Calculated properties

[r²SCAN] Mo₂C (dimolybdenum carbide) in Pbcn, one S atom captured by the C monovacancy, nearest neighbors of S: 6 Mo: ħω_min of the three S normal modes (frozen host) = 46 meV, second-lowest of the three local vibrational mode energies of S (host atoms fixed) = 55 meV, ħω_max of the three S modes (fixed host) = 55 meV
[r²SCAN] RhAl in Pm-3m, S migration by the interstitial mechanism, at the highest saddle for diffusion in three dimensions, S next to 4 Al and 2 Rh: lower vibrational energy ħω of S perpendicular to the migration path (host atoms fixed) = 55 meV, energy ħω of the higher of the two S modes transverse to the diffusion path (frozen lattice) = 67 meV